DFT results

compound	space group	system	method	ionization energy [eV]
AuSbS2	P-1	(100) surface, 10.7 Å film	DFT-LDA	5.9
(11-20)-oriented C4SiTi2W surface	P3m1, No. 156	6.5-Å-thick slab	DFT (r2SCAN)	3.9
(1 1 0)-oriented AsPSr2Zn surface	Cmc21, No. 36	12.2-Å-thick slab	HISS	3.1
(0 1 0)-oriented Al4GaP2Sb3 surface	Cm, No. 8	8.3-Å-thick slab	r2SCAN+rVV10	5.3
BaSO4	Pnma	(001) surface, 3.6 Å film	OFR2	6.2
(10-10)-oriented ILiO3 surface	P63, No. 173	14.0-Å-thick slab	DFT (PBEsol)	6.5
(1 1 0)-oriented K2NiO2 surface	I4/mmm, No. 139	8.3-Å-thick slab	DFT (r2SCAN)	4.3
(1 0 0)-oriented Pb3S2Se surface	Immm, No. 71	4.2-Å-thick slab	DFT (PBEsol)	4.8
(11-20)-oriented ordered PbSe0.4Te0.6 surface	R-3m, No. 166	8.9-Å-thick slab	DFT (PBEsol)	4.7
kermesite (OS2Sb2)	-	sheet, 1-layer	DFT (r2SCAN)	5.5
SrAu2SnS4	I222	(010) surface, 11.4 Å film	DFT (PBEsol)	5.4
CsNa2Bi	P-3m1	(10-10) surface, 9.7 Å film	hybrid DFT (HSE06)	2.0